Calculated properties

[HSEsol] VPt8 (I4/mmm, tetragonal), (110) surface plane, t_film = 11.7 Å: computed energy gap = 0.00 eV
[HSE06] Hf2VZn (P4/mmm, tetragonal), (110) surface plane, t_film = 6.9 Å: computed energy gap = 0.00 eV
[PBEsol] Co4Ni5 (I4/mmm, tetragonal), (001) surface plane, t_film = 3.5 Å: workfunction = 4.91 eV
[SevenNet-l3i5 (machine-learned potential)] Ru2Ni (Cmcm, orthorhombic), Co at the Ni position (Co_Ni), site fraction 1/12: substitution energy E_sub = -0.05 eV
[LDA] MoCoNi2Si5 (I-4m2, tetragonal), (100) surface plane, t_film = 3.8 Å: workfunction = 4.71 eV
[r2SCAN-L] Ta5Nb7 (Cmmm, orthorhombic), neutral Nb-on-Ta antisite (Nb_Ta) (site 2 of 3), 24-atom host supercell: N(E) within ~0.4 eV of EF = 1.409 states/eV per atom
[HSE06] Cs2NaVO4 (P21/m), (010) surface, 6.1 Å film: computed minimum direct band gap = 4.693 eV
[r2SCAN] La6As3TeSe2 (P-1, triclinic), Cl at the Se position (Cl_Se), site fraction 1/6: lattice parameter a = 4.380 Å, lattice constant b = 8.835 Å, unit-cell edge length c = 9.854 Å, avg. dopant–NN distance (6 neighbors) = 3.224 Å, ΔV/V (per-atom volumes) = -0.154 %
[PBEsol] Ag3SI (R3, rhombohedral): computed largest energy gap near the Fermi level = 0.508 eV, computed energy separation between the highest filled and lowest empty states = 0.508 eV; vs expt.: Ag3SI (β, Pm-3m): optical gap = 1.11 eV (298 K, annealed, photoacoustic spectroscopy)
[r2SCAN] CoNiZn2 (Fm-3m, cubic), (110) surface plane, t_film = 6.0 Å: N(E) within ~0.2 eV of EF = 0.501 states/eV per atom, degree of spin polarisation around EF = -12.88 %, maximum site-projected spin moment = 1.653 μ_B
[BLYP] V5GaB2 (I4/mcm, tetragonal), neutral interstitial H (H_i), 32-atom cell, μi = μi(pure element) (remark: doubtful: it includes the strain energy of another functional's geometry): defect formation enthalpy ΔHf = -0.85 eV
[HSE06] Y3Sc7 (C2/m), (010) surface, 7.0 Å film: computed energy gap = 0.00 eV
[r2SCAN] Mg2Zn5Te7 (Imm2, orthorhombic), neutral Zn vacancy (V_Zn) (site 2 of 3), 28-atom cell, μi = μi(pure element): defect formation enthalpy ΔHf = 2.83 eV
[HSE06] TiNi2Cu (Pmmn, orthorhombic), Nb at the Ti position (Nb_Ti), site fraction 1/8: substitution energy E_sub = 0.56 eV
[HSE06] ordered Sr2Zn0.5Cd0.5Ge2OS6 (P-4, tetragonal): calculated density = 3.587 g/cm^3, average nearest-neighbor distance ⟨dNN⟩ = 2.236 Å, lattice parameter a = 9.575 Å, unit-cell edge length c = 6.239 Å, mean bond length at the Zn site for 4-fold coordination = 2.342 Å, mean bond length at the Cd site for 4-fold coordination = 2.505 Å
[r2SCAN] Gd6BiO12 (R-3): N(E) within ~0.4 eV of EF = 0.247 states/eV per atom, degree of spin polarisation around EF = 93.67 %, maximum site-projected spin moment = 6.884 μ_B
[MACE-MPA-0+D3(BJ) (machine-learned potential)] ordered CaAl0.75Ga0.25AsO (Cm, monoclinic): G_Hill = 39.48 GPa, Hill Young's modulus EH = 100.8 GPa, maximum zone-centre vibrational frequency of the computational cell = 720.6 1/cm, ΔH_mix relative to CaAlAsO (P63mc) and CaGaAsO (P63mc) = 3.113 meV atom⁻¹, Poisson's ratio from the Hill-averaged bulk and shear moduli = 0.277, polycrystalline longitudinal elastic wave velocity vl = 5.776 km s⁻¹
[WC] Nb4Ru (C2/m, monoclinic), (100) surface plane, t_film = 12.9 Å: N(E) within ~0.2 eV of EF = 0.964 states/eV per atom
[PBEsol] Cs2KCrBr6 (Fm-3m), (110) surface, 15.7 Å film: maximum site-projected spin moment = 2.847 μ_B
[PBEsol] 2H-WS2, La at the W position (La_W), site fraction 1/8 (remark: doubtful: it includes the strain energy of another functional's geometry): substitution energy E_sub = 3.18 eV
[r2SCAN] Zr3C2 (Immm, orthorhombic): θD^el = 554.6 K
[HISS] Pt8PdCu2 (C2/m, monoclinic), (100) surface plane, t_film = 13.4 Å: N(E) within ~0.2 eV of EF = 0.696 states/eV per atom
[r2SCAN] RbCl3 (P-1, triclinic), Se at the Cl position (Se_Cl) (site 2 of 3), site fraction 1/18: M_tot per cell = 1 μ_B, maximum site-projected spin moment = 0.464 μ_B
[PBEsol] Ca2MnI6, sheet: IP = 5.88 eV